[DFT (r2SCAN)] silver bismuth sulfide [No. 166]: average Ag Bader charge = 0.50 e, average Bi Bader charge = 1.33 e, average S Bader charge = -0.91 e
[DFT (r2SCAN)] Hf3Pd12Cu [No. 123]: average Hf Bader charge = 1.85 e, average Pd Bader charge = -0.48 e, average Cu Bader charge = 0.25 e
[DFT (r2SCAN)] Mg2IrZn [No. 59]: average Mg Bader charge = 1.56 e, average Ir Bader charge = -2.79 e, average Zn Bader charge = -0.33 e
[DFT (r2SCAN)] Co3Mn3S8 [No. 166]: average Co Bader charge = 0.84 e, average Mn Bader charge = 1.24 e, average S Bader charge = -0.78 e
[DFT (r2SCAN)] Cd2MnS3 [Cm]: average Cd Bader charge = 0.94 e, average Mn Bader charge = 1.24 e, average S Bader charge = -1.04 e
[DFT (r2SCAN)] Cu2Ag7 [No. 12]: average Cu Bader charge = 0.08 e, average Ag Bader charge = -0.02 e
[DFT (r2SCAN)] Hf5NbZn4 [No. 123]: average Hf Bader charge = 0.98 e, average Nb Bader charge = -0.63 e, average Zn Bader charge = -1.07 e
[DFT (r2SCAN)] LaAu2In2 [P4/nmm]: average La Bader charge = 1.64 e, average Au Bader charge = -1.15 e, average In Bader charge = 0.34 e